Simulation summary

SiO2 on Si0.75Ge0.25(001) pseudomorphic to Si, Si atom (bonded to 1 H at 1.61 Å, 3 Si at 2.34 to 2.36 Å and 1 Ge at 2.61 Å; bonded to the added H; 4.4 Å into the Si0.75Ge0.25 from the interface) at interstitial H (charge -1; 3.4 Å into the Si0.75Ge0.25 from the interface) in a stack by HSE06 hybrid DFT (remark: one small model of the interface; the alloy is an ordered stand-in) -> intrinsic-atomic-orbital (IAO) charge of Si (ground state) 0.10 e
low-density a-InGaZnO4 (ρ = 5.24 g/cm³), O atom (bonded to 1 In and 3 Zn at 1.92 to 2.07 Å), defect-free, quenched sample 3 by LAK on r²SCAN geometries (remark: such values missed their lab check; a learned potential made the glass) -> quadrupole coupling C_Q of ¹⁷O 1.43 MHz
C14 CaMg2, r2SCAN structure by LAK -> ballistic conductance per area (across the (0001) plane) 0.404 ×10¹⁵ S/m², ballistic conductance per area (across the (10-10) plane) 0.400 ×10¹⁵ S/m², ballistic conductance per area (across the (11-20) plane) 0.421 ×10¹⁵ S/m², ballistic conductance per area (across the (10-11) plane) 0.421 ×10¹⁵ S/m²
fluorinated α-Al2O3(0001), with 5.1 terminal F and 5.1 bridging F per nm², recoil ejection of F from the surface, kick along the outward normal to the F atom, which has 1 F-Al bond to the surface and is outermost, 1.37 nm² cell at 0 K by r2SCAN meta-GGA (remark: not checked against measurements) -> frozen-atom removal energy (to take neutral F far away with every atom frozen) 6.98 eV
amorphous Si3N4 with 4.3 NH2 and 4.3 NH per nm², etch step (*N)3Si(NH2) + HF(g) → (*N)3SiF + NH3(g) (HF replacing NH2), at the Si that starts bonded to N at 1.72, N at 1.75, N at 1.77 and N at 1.77 Å, whose 1.72 Å bond breaks, 1.16 nm² cell by transition-state theory on rev-vdW-DF2//r²SCAN+rVV10 (remark: r2SCAN+rVV10 missed its lab check on barriers; its edge-sharing tetrahedra may be unusually reactive; one patch of a glass that a learned potential made; one site of one small amorphous model; the surface is metastable, as it has a lower form) -> log10 of the rate of crossing the barrier in s⁻¹ (from the gas at 1 Torr, per free site, 250 °C) 1.0, log10 of the rate of crossing the barrier in s⁻¹ (from the gas at 1 Torr, per free site, 600 °C) 1.4, log10 of the rate constant of crossing the barrier in s⁻¹ (from the adsorbed state, 25 °C) -5.2, log10 of the rate constant of crossing the barrier in s⁻¹ (from the adsorbed state, 250 °C) 2.3, log10 of the rate constant of crossing the barrier in s⁻¹ (from the adsorbed state, 600 °C) 6.2
diamond cubic Si, Y_{Si}, charge 0, spin 1/2, about C1 symmetry, nucleus: Si with 3 Si at 2.32 to 2.35 Å and 1 Y at 2.80 Å, part of the defect and with the most spin by r²SCAN on HSE06 geometries (remark: sensitive to the k-mesh) -> net spin on the atom (in its Voronoi cell) 0.317 electrons
free-standing (011) slab of polar orthorhombic (Pca21) ZrO2 with 8 cation layers, polar axis c, at +3% biaxial strain, bare, faces named by its polarization as cut by one-shot HSE06 on r²SCAN+rVV10 orbitals and geometries (remark: not checked against measurements; the film left that phase as it relaxed, and what it became depends on the search; the k-mesh can miss a band edge) -> ionisation energy (polarization's positive face) 7.05 eV, ionisation energy (polarization's negative face) 7.05 eV, electron affinity (polarization's positive face) 1.61 eV, electron affinity (polarization's negative face) 1.61 eV, computed band gap (counting any surface states) 5.45 eV
adsorbed AlH3F on Al-terminated Al3Ti(110) by rev-vdW-DF2 (remark: some starts fell apart, so it may be short-lived) -> shortest bond from adsorbate Al to surface Al 2.61 Å, shortest bond from adsorbate Al to surface Ti 2.81 Å, shortest bond from adsorbate F to surface Al 1.88 Å, shortest bond from adsorbate H to surface Al 1.74 Å, shortest bond from adsorbate H to surface Ti 1.85 Å, Al-F bond length within the adsorbate 1.86 Å
the gas-phase dissociative ionization e⁻ + Se(OH)(OMe) → Se(OH)⁺ + OCH3 + 2 e⁻ by B2GP-PLYP-D3(BJ)//ωB97X-D3(BJ) (remark: not checked against measurements) -> thermochemical threshold energy at 0 K 11.49 eV
Pt3Ga (I4/mcm), r2SCAN structure by LAK + Boltzmann transport with a constant mean free path (remark: not checked against measurements; the lattice has imaginary phonons at 295 K in one or more functionals) -> transverse orbital magnetoresistance Δρ/ρ (averaged over three axes, with field times mean free path at 100 T nm) 1.5 %, transverse orbital magnetoresistance Δρ/ρ (averaged over three axes, with field times mean free path at 1000 T nm) 33 %, longitudinal orbital magnetoresistance Δρ/ρ (averaged over three axes, with field times mean free path at 100 T nm) 0.80 %, longitudinal orbital magnetoresistance Δρ/ρ (averaged over three axes, with field times mean free path at 1000 T nm) 18 %
AuTe2I (Pmma), r2SCAN structure, axes b < c < a by r²SCAN with spin–orbit coupling (remark: without dispersion, so weakly bound layers or chains may lie too far apart; its Fermi surface is small, so slight doping could change this greatly) -> ballistic conductance per area (across the (111) plane) 0.0529 ×10¹⁵ S/m²
P21/c monoclinic phase of HfO2 with Ce dopants occupying 9.38% of cation sites, stress-free, one quasi-random Hf29Ce3O64 cell by r2SCAN meta-GGA -> mean static permittivity (at fixed strain) 19.1, lowest principal static permittivity (at fixed strain) 16.2, middle principal static permittivity (at fixed strain) 19.6, highest principal static permittivity (at fixed strain) 21.6
a-Ta2O5 (4.7 OH/nm²), (2,4-dimethylpentadienyl)(ethylcyclopentadienyl)ruthenium adsorbed, 1.27 nm² cell by transition-state theory on ωB97M-V//r²SCAN+rVV10 (remark: not checked against measurements; one patch of a glass that a learned potential made; the slab has a lower form) -> Arrhenius activation energy of molecular desorption (250 °C) 1.44 eV, log10 of the rate constant of molecular desorption in s⁻¹ (150 °C) 1.5, log10 of the rate constant of molecular desorption in s⁻¹ (250 °C) 4.9, log10 of the rate constant of molecular desorption in s⁻¹ (350 °C) 7.1, log10 of the rate constant of molecular desorption in s⁻¹ (450 °C) 8.7
Ni at the Σ5 (210)[001] symmetric tilt grain boundary in fcc Cu, 1.17 solute atoms per nm² by r2SCAN meta-GGA (remark: this method missed its lab check; the solute's site lies off the boundary plane) -> segregation energy from its most stable site in bulk Cu (negative if bound) (most stable site) 0.00 eV
reaction Ru(EtCp)(dmpd)* → Ru(EtCp)* + dmpd* on Ru(0001), dmpd: 2,4-dimethylpentadienyl by harmonic transition-state theory on r²SCAN+rVV10//rev-vdW-DF2 (remark: the same calculation in rev-vdW-DF2 missed its lab check on barriers; an adsorbed state has a lower form, perhaps behind a barrier; only an estimate, as no saddle converged) -> log10 of the forward rate constant in s⁻¹ (200 °C) 4.3, log10 of the forward rate constant in s⁻¹ (300 °C) 5.8, log10 of the forward rate constant in s⁻¹ (400 °C) 6.8
adsorbate-free Ge(001)-(2×1), reaction C2H2(g) → C2H2* (addition to dangling bonds; one C atom bonds to each site) at the two atoms of one dimer (bare Ge and bare Ge), 2.56 nm² cell by r²SCAN+rVV10 -> length of the new C-Ge bond in the product (shorter of two) 1.97 Å, length of the new C-Ge bond in the product (longer of two) 1.99 Å